rhombohedral AgNO₃ [No. 167] by r2SCANh -> theoretical lowest direct band-gap energy E_dir 3.071 eV
tetragonal MgBePb₂As₄ [No. 82] by HSE06 hybrid DFT -> theoretical lowest direct band-gap energy E_dir 0.355 eV
3C-SiC [No. 216], +2.25% shear strain between [110] and [001] by DD-PBE0 -> theoretical lowest direct band-gap energy E_dir 5.561 eV; vs experiment: unstrained SiC (3C, F-43m): smallest direct gap 5.8 eV (X5v-X1c critical point transition, assigned with band calculation, reflectivity)
In2Ga2P3As [P3m1] by HSE06 hybrid DFT -> theoretical lowest direct band-gap energy E_dir 1.204 eV
elpasolite Cs2LiLaCl6 [Fm-3m] by DD-RSH-CAM -> theoretical lowest direct band-gap energy E_dir 8.232 eV
Be2ZnCdS4 [Pc], on the lattice of Be2ZnCdSe4 by HSE06 hybrid DFT -> theoretical lowest direct band-gap energy E_dir 3.373 eV
InAl2NP2 [Imm2] by MN15 -> theoretical lowest direct band-gap energy E_dir 3.168 eV
La2HfZrN2O4 [C2] by DFT (PBEsol) -> theoretical lowest direct band-gap energy E_dir 2.489 eV
monoclinic HfZrO₄ [No. 13] by r2SCAN meta-GGA -> theoretical lowest direct band-gap energy E_dir 4.789 eV
monoclinic Au₂HgGeS₂Te₂ [No. 5], on the lattice of Ag2HgGeS2Te2 by HSE06 hybrid DFT -> theoretical lowest direct band-gap energy E_dir 1.603 eV
MgZn3SeTe3 [R3m] by DSH -> theoretical lowest direct band-gap energy E_dir 2.791 eV
chalcopyrite ZnSnP2 [I-42d], +2.4% biaxial strain in the (100) plane by SCAN+rVV10 -> theoretical lowest direct band-gap energy E_dir 0.803 eV; vs experiment: unstrained ZnSnP2 (chalcopyrite, I-42d): band gap 1.66 eV (at Γ)
orthorhombic In₃Ga₂AlP₆ [No. 25] by DFT (PBEsol) -> theoretical lowest direct band-gap energy E_dir 1.159 eV
trigonal CsZnBiF₆ [No. 149], -0.5% biaxial strain in the (10-10) plane by evGW0@PBEsol -> theoretical lowest direct band-gap energy E_dir 8.075 eV
rutile SnO₂ [No. 136], -0.75% biaxial strain in the (100) plane by GW (G0W0 from PBEsol) -> theoretical lowest direct band-gap energy E_dir 2.631 eV; vs experiment: unstrained SnO2 (tetragonal, P42/mnm): band gap 3.6 eV
monoclinic BaSr₂Pb₃S₆ [No. 12], on the lattice of BaCa2Pb3S6 by MS0 -> theoretical lowest direct band-gap energy E_dir 2.170 eV
rhombohedral InSb₃Se₄Te₂ [No. 160] by DFT-LDA -> theoretical lowest direct band-gap energy E_dir 0.416 eV
trigonal Ga₂AsSb [No. 156] by HSE06 hybrid DFT -> theoretical lowest direct band-gap energy E_dir 0.196 eV; vs experiment: GaAs0.5Sb0.5 (alloy, F-43m): band gap 0.81 eV
triclinic SeS [No. 1], +3% biaxial strain in the (010) plane by HSEsol -> theoretical lowest direct band-gap energy E_dir 2.532 eV
tetragonal B₂NP [No. 115], +2% biaxial strain in the (001) plane by B3LYP -> theoretical lowest direct band-gap energy E_dir 2.182 eV
tetragonal Na₂ZnSnTe₄ [No. 82] by HSE06 hybrid DFT -> theoretical lowest direct band-gap energy E_dir 2.017 eV, hole effective mass (harmonic mean over directions) 0.449 mₑ
In5PAs2Sb2 [Imm2], +2.4% shear strain between [100] and [001] by HSE06 hybrid DFT -> theoretical lowest direct band-gap energy E_dir 0.279 eV
trigonal KNaTiF₆ [No. 149], +3% biaxial strain in the (10-10) plane, other dimensions held by GW (G0W0 from r2SCAN) -> theoretical lowest direct band-gap energy E_dir 9.929 eV
Ga3AlSb4 [P-43m], at 2 GPa by LMBJ -> theoretical lowest direct band-gap energy E_dir 1.179 eV